Simulation summary

We ran r2SCAN+rVV10 on monoclinic Ga2B4N5As in Cm, monoclinic and found that its mean distance between the Ga site and its first-shell neighbors is 1.848 angstrom.